Simulation summary

Sn₂CdTeS₂ [Cmcm, No. 63]
functional: OFR2
remark: doubtful: it includes the strain energy of another functional's geometry
ΔE_mix vs. I4/mmm Sn₂CdS₃ and I4/mmm Sn₂CdTe₃: 60.04 meV/atom